DFT results

When a Cl substitutional on O in 2H-BaNiO3 (P63/mmc) is calculated with r2SCAN with HSE06 band edges (remark: further charges may be stable), the unpaired electrons (charge +1) is 0.00 and the unpaired electrons (charge 0) is 1.
When antisite S on the Cd sublattice in ordered Cd0.8Zn0.2S (R3m) (on the 3a site, fractional coordinates 0, 0, 0.2) is calculated with r2SCAN with HSE06 band edges, the unpaired electrons (charge +2) is 0.00, the unpaired electrons (charge +1) is 1, the unpaired electrons (charge 0) is 0.00, the unpaired electrons (charge -1) is 1 and the unpaired electrons (charge -2) is 0.00.
We ran HSE06 on a (100)-oriented surface of Sr3MoN4 (C2/c) (terminated by N over N and Sr, from the bulk band edges) and found that its ionization potential is 4.90 eV.
We ran r2SCAN on the (101) surface of CaLaMg (P4/nmm) (ending in half a plane of Mg over CaLa) and found that its outer atoms move out from slab middle (Mg) is -0.10 Å.
We ran r2SCAN+U on a (10-11)-oriented surface of SrMgCoF6 (P-31c) (terminated by F (out of SrF2) over Co and F, from the bulk band edges) and found that its ionization potential is 6.68 eV.
We ran r2SCAN on a (111)-oriented surface of HfPd (Pm-3m) (terminated by a half layer of Hf over Pd) and found that its surface energy is 1.81 J/m².
When a vanadium substitutional on Zn in ordered Cd0.75Zn0.25Te (P-43m) is calculated with r2SCAN+rVV10 with HSE06 band edges, the transition level above valence band (+1/0) is 0.85 eV and the transition level below conduction band (+1/0) is 0.87 eV.
We ran r2SCAN with HSE06 band edges on a vacant Li site in LiHo3Ge2O8F2 (C2/c) (growth conditions most conducive to defect formation) (remark: further charges may be stable) and found that its formation energy with Fermi level in mid gap is 0.55 eV.
We ran r2SCAN on a (110)-oriented surface of santarosaite (CuB2O4) (terminated by O over B, from the bulk band edges) and found that its ionization potential is 7.54 eV.
We ran r2SCAN on the (001) surface of Eu2Os3B5 (C2) (ending in Eu over B) and found that its work function is 2.09 eV.
We ran r2SCAN on a substitutionally disordered alloy of Ag2.25Cu0.75PS4 (Pmn21) and found that its mean nearest neighbour distances (Ag–S) is 2.56 Å and its mean nearest neighbour distances (Cu–S) is 2.32 Å.
When a (10-2)-oriented surface of SrCo(CO3)2 (P-1) (terminated by O over O and SrCoC2O2, from the bulk band edges) is calculated with HSE06, the electron affinity is 1.74 eV.
When a (010)-oriented surface of LaGe (Cmcm) (terminated by La over 2 Ge) is calculated with r2SCAN, the work function is 1.99 eV.
We ran r2SCAN on a (105)-oriented surface of Ba4Hf3O10 (I4/mmm) (terminated by a half layer of Ba2O over O, from the bulk band edges) and found that its electron affinity is 0.18 eV.
When P on Si's site next to P on Si's site in 4H-SiC (P63mc) is calculated with r2SCAN, the binding energy (positive if they attract) (P_Si(+1) + P_Si(+1) → P_Si–P_Si(+2)) is -0.50 eV.
When a (211)-oriented surface of AgTe3 (Im-3m) (terminated by a half layer of Te over AgTe) is calculated with r2SCAN+rVV10, the outer atoms move out from slab middle (Te) is -0.26 Å.
We ran r2SCAN on a substitutionally disordered alloy of ScxZr1−xN (x = 0.733) (Fm-3m) (remark: Its Zr was calculated without spin, though such an ion may have a moment. In our three tests the state with spin was the lower, so these values may be a wrong state's) and found that its mixing energy is -40.7 meV/atom, its interaction parameter is -0.417 eV per shared site, its density is 5.13 g/cm³ and its volume above Vegard's law is -0.1 %.
We ran HSE06 on a substitutionally disordered alloy of (GaxY1−x)2Se3 (x = 0.875) (Cc) (remark: The cell didn't keep the structure that is given, since its atoms moved up to 1.1 Å from their sites, so its values are those of a distorted form) and found that its computed band gap is 2.09 eV.
When a vacant Lu site in Lu3Ga5O12 (Ia-3d) is calculated with r2SCAN with HSE06 band edges, the unpaired electrons (charge -2) is 1 and the unpaired electrons (charge -3) is 0.00.
We ran r2SCAN with HSE06 band edges on antisite Mg on the W sublattice in Sr2MgWO6 (I4/m) (remark: further charges may be stable) and found that its transition level above valence band (-1/-2) is 1.72 eV, its transition level below conduction band (-1/-2) is 2.74 eV, its transition level above valence band (-3/-4) is 2.26 eV and its transition level below conduction band (-3/-4) is 2.20 eV.
We ran HSE06 on a (100)-oriented surface of ordered Ga0.25Al0.75N (Pmn21) (terminated by GaAlN2 over Al2N2, from the bulk band edges) and found that its electron affinity is 1.78 eV.
We ran HSE06 on a N substitutional on O adjacent to F in an interstitial position in monoclinic ZrO2 (P21/c) (remark: N_O–F_i(0) can rearrange into a lower defect; N_O–F_i can rearrange into a lower defect; the host may rearrange around F_i(0); F_i can rearrange into a lower defect) and found that its binding energy (positive if they attract) (between neutral defects) is 2.01 eV.
When a vacant Ge site in LT-TiPtGe is calculated with r2SCAN with HSE06 band edges (remark: further charges may be stable), the zero phonon line (hole capture at charge -2) is 0.93 eV, the relaxation energy (hole capture at charge -2) is 0.06 eV, the emission peak if radiative (hole capture at charge -2) is 0.88 eV and the emission width at 300 K (hole capture at charge -2) is 0.13 eV.
We ran r2SCAN+rVV10 on the (11-1) surface of Cu2Ga2Te3S (C2) (ending in Cu over Te, from the bulk band edges) and found that its electron affinity is 4.05 eV.